formula; symmetry; functional; result; observed
BaAg2CrS4; I222, no. 23; r2SCAN; "depth of the other spin channel's band edge below the valence band maximum 0.01 eV; energy separation between the spin-up and spin-down conduction band minima 0.72 eV"; -
Hf3Pt12Ga; P4/mmm, no. 123; r2SCAN; bulk elastic modulus 245 GPa; -
EuAl3(BO3)4; C2; r2SCAN; "11 component of the elastic stiffness tensor in Voigt notation 289 GPa; 12 component of the elastic stiffness tensor in Voigt notation 196 GPa; 13 component of the elastic stiffness tensor in Voigt notation 136 GPa; 22 component of the elastic stiffness tensor in Voigt notation 359 GPa; 23 component of the elastic stiffness tensor in Voigt notation 134 GPa; 33 component of the elastic stiffness tensor in Voigt notation 289 GPa"; -
Nb2V3Ge; P63/mmc, no. 194; r2SCAN; "4d-projected local density of states at the Fermi level per eV per niobium atom 0.75; 3d-projected local density of states at the Fermi level per eV per vanadium atom 1.09; 4s-projected local density of states at the Fermi level per eV per germanium atom 0.035; 4p-projected local density of states at the Fermi level per eV per germanium atom 0.25"; -
K2TlCrCl8; P2/m, no. 10; HSE06; calculated energy gap 2.6 eV; -
La2Pt4Ga3Sn; P-4m2, no. 115; r2SCAN; "C_abs/V of a small sphere in water (400–700 nm) 24 μm²/μm³; C_abs/V of a small sphere in water (700–1350 nm) 5.5 μm²/μm³"; -
Ca2MgGeN; P4/mmm, no. 123; r2SCAN; "real permittivity ε′ at 633 nm 7.2; imaginary part of the relative permittivity at 633 nm 2.6"; -
KVI4; P-1, no. 2; r²SCAN+U+rVV10; "electron mass 10° off the a-axis 4.7 m0; electron effective mass m* along a direction tilted 19° from the reciprocal axis b* 22 m0"; -
YPd3; P63/mmc, no. 194; r2SCAN; calculated energy gap 0.0 eV; YPd3 (Pm-3m): band gap = 0 eV (a metal, no gap)
FeH2C8O8F12; P-1, no. 2; r²SCAN+U+rVV10; magnetic moment 0.1 μB/atom; -
CuAgSb; F-43m, no. 216; r2SCAN; "CIE L* 58; color coordinate a* 8; CIELAB b* (+ yellow, − blue) -33; CIE 1976 a,b chroma 34"; -
Au8In2Ge; Immm; r2SCAN; "unscreened Drude plasma energy 5.27 eV; lowest principal unscreened plasma frequency 4.58 eV; localised surface plasmon Q factor (−ε_1/ε_2) for 633 nm light 0.93; solar absorptance at zero transmittance 26 %; VLT (10 nm film) 25 %; width of the hyperbolic region 0.00 eV"; -
SrOsO5; Cc; r2SCAN; "ΔE_hull 45 meV per atom; atomization energy per atom 5.11 eV atom⁻¹; ρ 5.88 g/cm³; heat of formation with spin-orbit effects included -1.665 eV atom⁻¹"; -
Ag2Zn; I4/mmm, no. 139; r2SCAN; "real permittivity ε′ at 633 nm -18; imaginary part of the relative permittivity at 633 nm 2.7"; -
NaRhF4; P21/c, no. 14; r2SCAN; "hole eff. mass (c direction) 5.0 m0; hole effective mass along b 17 m0; m_h* normal to the bc plane 28 m0"; -
AgAu3Ga; P21/m, no. 11; r2SCAN; density of electronic states at ε_F 0.31 per eV per atom; -